Simulation summary

## interstitially incorporated Li in amorphous TiB₂, optimized from starting points in the largest free-volume pockets, avg. over sites
r2SCAN meta-GGA results
remark: a learned potential made the glass
q_Bader(Li) at the energy minimum: 0.84 e
Bader volume of Li at its equilibrium site: 2.9 Å3
atomic magnetic moment of Li at a local energy minimum: 0 μB
nearest-neighbor distance of Li in the relaxed structure: 2.12 Å